formula & system & method & remark & Δ$_{r}$H(298 K) [eV] \\
\hline
reaction Ir(hfac)(CO)2(g) + 3/2 HCHO(g) → Ir(s) + 2 CF3CHO(g) + 1/2 C2H4(g) + 7/2 CO(g) & hfac: hexafluoroacetylacetonate & CCSD(T) with measured sublimation enthalpies & - & 1.54 \\
reaction Rh(hfac)(CO)2(g) + 1/4 CH3OH(g) → Rh(s) + Hhfac(g) + 9/4 CO(g) & Hhfac: hexafluoroacetylacetone (enol), hfac: hexafluoroacetylacetonate & ωB97M-V with measured sublimation enthalpies & this method missed its lab check & 0.35 \\
reaction Ru(acac)2(CO)2(g) + 4 Al(CH3)2Cl(g) + 2 H2(g) → RuAl2(s) + 2 Al(CH3)Cl2(g) + CH3CCC(CH3)O(g) + CH3CHO(g) + CH3CCH(g) + 2 CO(g) + 6 CH3(g) + 2 H2O(g) & acac: acetylacetonate & CCSD(T) with measured sublimation enthalpies and rev-vdW-DF2's formation energy of the solid & - & 12.92 \\
reaction CoCp(CO)2(g) + 2 SiH3N(CH3)2(g) → CoSi2(s) + CpH(g) + 2 HN(CH3)2(g) + 2 CO(g) + 3/2 H2(g) & - & ωB97M(2) with measured sublimation enthalpies and rev-vdW-DF2's formation energy of the solid & the same calculation in ωB97M-V missed its lab check & 1.87 \\
reaction MoH2Cp2(g) + 3 SiH3Cl(g) → MoSi2(s) + cyclo[CH(SiCl3)CHCHCHCH](g) + CpH(g) + 5 H2(g) & - & CCSD(T) with measured sublimation enthalpies and rev-vdW-DF2's formation energy of the solid & - & -2.42 \\
reaction Ru(Me-amd)2(CO)2(g) + 1/2 CH3OH(g) → Ru(s) + 4 HCN(g) + 5/2 CO(g) + 4 CH4(g) & Me-amd: N,N'-dimethylacetamidinate & ωB97M(2) with measured sublimation enthalpies & the same calculation in ωB97M-V missed its lab check & 3.66 \\
reaction Ni(CH$_{2}$CHCH$_{2}$)$_{2}$(g) + 2 Si$_{2}$H$_{6}$(g) → NiSi$_{2}$(s) + 2 SiH$_{3}$CH$_{2}$CHCH$_{2}$(g) + 3 H$_{2}$(g) & - & ωB97M(2) with measured sublimation enthalpies and rev-vdW-DF2's formation energy of the solid & the same calculation in ωB97M-V missed its lab check & -1.99 \\
reaction MoH2Cp2(g) + 9 O2(g) → Mo(s) + 8 CO2(g) + 2 CO(g) + 6 H2(g) & - & ωB97M-V with measured sublimation enthalpies & this method missed its lab check & -37.01 \\
reaction 5 TiCpCl3(g) + 24 SiH2Cl2(g) → Ti5Si3(s) + 5 CpH(g) + 21 SiHCl3(g) + 11 H2(g) & - & ωB97M(2) with measured sublimation enthalpies and rev-vdW-DF2's formation energy of the solid & the same calculation in ωB97M-V missed its lab check & 3.09 \\
reaction Sc(MeCp)3(g) + 3/2 [AlCl3]2(g) + 3 H2(g) → Al3Sc(s) + 3 cyclo[C(CH2)CHCHCHCH](g) + 9 HCl(g) & - & CCSD(T) with measured sublimation enthalpies and rev-vdW-DF2's formation energy of the solid & - & 16.74 \\
gas–solid reaction WCl$_{5}$(g) + 9/2 SiH$_{2}$Cl$_{2}$(g) → WSi$_{2}$(s) + 5/2 SiCl$_{2}$(g) + 9 HCl(g), written per WCl$_{5}$ molecule & - & CCSD(T) with measured sublimation enthalpies and rev-vdW-DF2's formation energy of the solid & - & 5.35 \\
reaction 1/2 [Cu(iPr-amd)]2(g) → Cu(s) + 1/2 HiPr-amd(g) + 1/2 CH3CH(CH3)NC(CH3)NC(CH3)CH3(g) & HiPr-amd: N,N'-diisopropylacetamidine, iPr-amd: N,N'-diisopropylacetamidinate & ωB97M(2) with measured sublimation enthalpies & the same calculation in ωB97M-V missed its lab check & 0.32 \\